Simulation summary

Task: estimate the r2SCAN result for a metal with a share of the trapped electrons at an O vacancy (charge 0) in amorphous oxide with a metal composition of In:Ga:Zn = 4:1:1 (remark: such values missed their lab check, which had only other elements; a learned potential made the glass; some sites may ionize in a larger cell; some sites aren't minima in HSE06; some sites include a lasting rearrangement of the glass).
Answer: ¹¹⁵In NMR quadrupolar coupling magnitude abs(C_Q), averaged over the 7 sites with 5 In–O bonds each 183 MHz

Q: What does LAK on r2SCAN geometries give for the metal atom (of those within 4 Å) whose 1s level changes most at an O vacancy (charge +2) in amorphous oxide with a metal composition of In:Ga:Zn = 2:3:1 (remark: such values missed their lab check, which had only other elements; a learned potential made the glass; some sites include a lasting rearrangement of the glass)?
A: The mean abs(C_Q) of ¹¹⁵In over 14 sites where the atom is In is 282 MHz, the ¹¹⁵In C_Q magnitude (min. of 14 In sites) is 178 MHz, the upper end of the range of ¹¹⁵In C_Q magnitudes at 14 indium sites is 654 MHz, the variability (1 SD) in the magnitude of the ¹¹⁵In QCC (C_Q) across 14 In-occupied sites is 117 MHz, the ¹¹⁵In NMR quadrupolar coupling magnitude abs(C_Q), averaged over the 4 sites with 4 In–O bonds each is 358 MHz and the ¹¹⁵In NMR quadrupolar coupling magnitude abs(C_Q), averaged over the 9 sites with 5 In–O bonds each is 245 MHz.

Task: estimate the LAK on r2SCAN geometries result for a metal with a share of the trapped electrons at interstitial H (charge -1; with two electrons trapped on metals) in amorphous oxide with a metal composition of In:Ga:Zn = 1:1:2 (remark: such values missed their lab check, which had only other elements; a learned potential made the glass; most sites may ionize in a larger cell; some sites aren't minima in HSE06; most sites include a lasting rearrangement of the glass; most sites are probably less stable than at charge +1).
Answer: ¹¹⁵In NMR quadrupolar coupling magnitude abs(C_Q), averaged over the 5 sites with 5 In–O bonds each 185 MHz

Q: What does LAK on r2SCAN geometries give for a metal with a share of the trapped electrons at an O vacancy holding one H (charge -1; with two electrons trapped on metals) in amorphous In-Ga oxide (In:Ga = 1:1) (remark: such values missed their lab check, which had only other elements; a learned potential made the glass; some sites may ionize in a larger cell; some sites aren't minima in HSE06; some sites include a lasting rearrangement of the glass; most sites are probably less stable than at charge +1)?
A: The mean abs(C_Q) of ¹¹⁵In over 36 sites where the atom is In is 295 MHz, the ¹¹⁵In C_Q magnitude (min. of 36 In sites) is 133 MHz, the upper end of the range of ¹¹⁵In C_Q magnitudes at 36 indium sites is 508 MHz, the variability (1 SD) in the magnitude of the ¹¹⁵In QCC (C_Q) across 36 In-occupied sites is 88 MHz, the ¹¹⁵In NMR quadrupolar coupling magnitude abs(C_Q), averaged over the 3 sites with 2 In–O bonds each is 420 MHz and the ¹¹⁵In NMR quadrupolar coupling magnitude abs(C_Q), averaged over the 9 sites with 3 In–O bonds each is 292 MHz.

Q: What does LAK on r2SCAN geometries give for a metal with a share of the trapped electrons at an O vacancy (charge 0) in amorphous oxide with a metal composition of In:Ga:Zn = 5:1:3 (remark: such values missed their lab check, which had only other elements; a learned potential made the glass; some sites may ionize in a larger cell; some sites aren't minima in HSE06)?
A: The ¹¹⁵In NMR quadrupolar coupling magnitude abs(C_Q), averaged over the 9 sites with 5 In–O bonds each is 175 MHz.

Task: estimate the LAK on r2SCAN geometries result for a metal with a share of the trapped electrons at interstitial H (charge -1; with two electrons trapped on metals) in amorphous In-Zn-O with In:Zn = 5:1 (remark: such values missed their lab check, which had only other elements; a learned potential made the glass; most sites may ionize in a larger cell; some sites aren't minima in HSE06; most sites include a lasting rearrangement of the glass; most sites are probably less stable than at charge +1).
Answer: ¹¹⁵In NMR quadrupolar coupling magnitude abs(C_Q), averaged over the 14 sites with 5 In–O bonds each 244 MHz

Task: estimate the HSE06 on r2SCAN geometries result for the metal atom (of those within 4 Å) whose 1s level changes most at an O vacancy (charge +2) in amorphous In-Zn-O with In:Zn = 1:1 (remark: such values missed their lab check, which had only other elements; a learned potential made the glass; some sites aren't minima in HSE06; some sites include a lasting rearrangement of the glass).
Answer: mean abs(C_Q) of ¹¹⁵In over 15 sites where the atom is In 288 MHz, ¹¹⁵In C_Q magnitude (min. of 15 In sites) 183 MHz, upper end of the range of ¹¹⁵In C_Q magnitudes at 15 indium sites 421 MHz, variability (1 SD) in the magnitude of the ¹¹⁵In QCC (C_Q) across 15 In-occupied sites 77 MHz, ¹¹⁵In NMR quadrupolar coupling magnitude abs(C_Q), averaged over the 5 sites with 4 In–O bonds each 316 MHz and ¹¹⁵In NMR quadrupolar coupling magnitude abs(C_Q), averaged over the 8 sites with 5 In–O bonds each 269 MHz